| Compound | Space group | Case | Theory | Remark | Top optical phonon [cm-1] |
|---|---|---|---|---|---|
| CaSnO3 | Cmcm | -2% uniaxial strain along [100] | r²SCAN+D3(BJ)-ATM | without LO-TO splitting | 703 |
| ZrW2S5Se | Cm | +2.25% biaxial strain in the (001) plane | optPBE-vdW | without LO-TO splitting | 402 |
| LaBaNO | R3m | - | MACE-MPA-0 (machine-learned potential) | without LO-TO splitting | 413 |
| CdRb2F2I2 | I4/mmm | under biaxial strain of -0.5% in the (001) plane | GGA-PBEsol | without LO-TO splitting | 211 |
| BaHSI | P6_3mc | - | WC | without LO-TO splitting | 2551 |
| ordered Zn0.5Mg0.5Se0.25Te0.75 | R3m | -2% axial strain in the [11-20] direction | r2SCAN meta-GGA | without LO-TO splitting | 295 |
| CdBaSe2O6 | R-3 | - | SevenNet-0+D3(BJ) (machine-learned potential) | without LO-TO splitting | 770 |
| Rh3Ru | Pm-3m | - | HSE06 hybrid DFT | without LO-TO splitting | 229 |
| BiLi4K2Sb | Pmm2 | - | MACE-MPA-0 (machine-learned potential) | without LO-TO splitting | 375 |
| BaGeF6 (barium hexafluorogermanate) | R-3m | - | GGA-PBEsol | without LO-TO splitting | 600 |
| Lu3YSb2S2 | Cm | - | SevenNet-0 (machine-learned potential) | without LO-TO splitting | 246 |
| TaGe | I41md | - | PET-OMat-S (machine-learned potential) | without LO-TO splitting | 246 |
| VSb2 (vanadium diantimonide) | I4/mcm | - | r2SCAN meta-GGA | without LO-TO splitting | 237 |
| CsRbNa2Se2 | P4mm | - | PET-MAD-S 1.6 (machine-learned potential) | without LO-TO splitting | 199 |
| HgGeS | P3m1 | under biaxial strain of -1.2% in the (0001) plane | rVV10 | without LO-TO splitting | 350 |
| Lu3MgO | Pm-3m | under biaxial strain of +3% in the (111) plane | GGA-PBEsol | without LO-TO splitting | 339 |
| Al3PAs2 | Imm2 | - | PET-MAD-S 1.6 (machine-learned potential) | without LO-TO splitting | 413 |
| β-AuSe | C2/m | - | optB88-vdW | without LO-TO splitting | 208 |
| AlB2N2P | I-4m2 | at 20 GPa | GGA-PBEsol | without LO-TO splitting | 1004 |
| K2NiF4-type dicalcium silicate | - | - | r²SCAN+D4 | without LO-TO splitting | 752 |
| ordered Cs0.5K0.5Br0.5I0.5 | R3m | +2% axial strain in the [0001] direction | r2SCAN meta-GGA | without LO-TO splitting | 113 |
| SrLaNaSSe2 | Cmcm | - | r2SCAN meta-GGA | without LO-TO splitting | 296 |
| ordered Ca2NCl0.5I0.5 | P-6m2 | at p = 2 GPa | GGA-PBEsol | without LO-TO splitting | 499 |
| Ni4ReSc | F-43m | - | GGA-PBEsol | without LO-TO splitting | 394 |